Calculated properties

[r2SCAN with the coupling to phonons] LiMgGe (#216), spin-orbit: if heavy: electronic heat capacity coefficient calculated with r2SCAN, after any correction for spin-orbit interaction = 5.74 mJ/(mol K²)
[r2SCAN meta-GGA] K2Ag5In4 (#69): crystallographic density Dx = 6.36 g/cm³, energy relative to competing phases = 47 meV per atom, cohesive energy (E_coh) = 2.43 eV per atom, DOS at EF = 0.36 per eV per atom
[r2SCAN meta-GGA] Li2MgZrO4 (#119): mean atomic volume = 10 Å³/atom
[r2SCAN+rVV10] Mg2Hg (#62): net magnetic moment μ = 0.0 μ_B/atom
[r2SCAN meta-GGA] Y3NiGe3 (#12): modulus of elasticity in shear = 61 GPa, Young's modulus E = 149 GPa
[r2SCAN+rVV10] Na2LiBe2F7 (P-421m), (101) surface: IP = 8.4 eV
[r2SCAN+rVV10] LaAu3In4 (#123): net magnetic moment μ = 0.0 μ_B/atom
[r2SCAN+rVV10] AgPtAsS2 (#36): mean atomic volume = 19 Å³/atom
[r2SCAN+rVV10] Li3LaAs2(01-13) surface (#164): surface energy = 0.8 J/m²
[Meep, on r2SCAN] antiperovskite Mn3PtN: wire-grid polarizer extinction ratio at 193 nm = 16.3 dB, transmission of the wire grid at 193 nm = 27 %
[AMSET, without screening, in r2SCAN with spin-orbit coupling] MgBeSi2P4 (#82), temperature: 600, carriers: electrons, doping: 19: AMSET-calculated electron mobility μe at 600 K = 127 cm² V⁻¹ s⁻¹, thermoelectric power from AMSET for 10¹⁹ electrons/cm³ at 600 K = -302 uV/K, n-type PF_max at 600 K calculated with AMSET = 26.6 μW/(cm K²)
[phonons alone in r2SCAN, at 300 K] SrNi3Ga2 (#191): electron mean free path λ at room temperature (r2SCAN, with any SOC correction) = 13.8 nm, phonon-limited electrical resistivity at room temperature = 12.81 μΩ cm